r2SCAN on HSE06 geometries gives a defect pair of a P-on-Si substitution and a P-on-Si substitution in β-Si<sub>3</sub>N<sub>4</sub> (charge -1, spin 1/2, about C1 symmetry, nucleus: N with 3 Si at 1.72 to 1.74 Å, 3.04 Å from the atom with the most spin) (remark: this charge is never the stable one; in a test radical the isotropic part was over 25% off the all-electron value) an isotropic ¹⁴N hyperfine coupling a of 5.75 MHz and an axial ¹⁴N hyperfine coupling b (A∥ = a + 2b) of 1.90 MHz.